DFT results

At the r2SCAN level, a neutral gold-on-gallium antisite (Au_Ga) (4-fold site) in orthorhombic SrPdAuGa₂ [Cmme, orthorhombic] (30-atom simulation cell) shows a mean outward shift of the defect site's first shell of neighbours of 0.153 Å and a largest shift of a host atom of 0.156 Å.
At the r2SCAN level, a neutral vacant aluminum site (Va_Al) (site 1 of 2) in orthorhombic Sc₄AgAl₃ [Pmmm, orthorhombic] (32-atom simulation cell) shows a mean outward shift of the defect site's first shell of neighbours of -0.107 Å and a largest shift of a host atom of 0.130 Å.